Computed values

Q: What does r2SCAN give for Mg2Zn3S2Se3 (Imm2)?
A: The G$_{VRH}$ is 25.17 GPa, the isotropic Young's modulus in the Voigt–Reuss–Hill (VRH) scheme is 66.61 GPa, the Poisson's ratio ν$_{H}$ in the Hill approximation is 0.323, the longitudinal sound speed in the polycrystalline material is 4.914 km/s and the polycrystalline shear wave velocity is 2.512 km/s.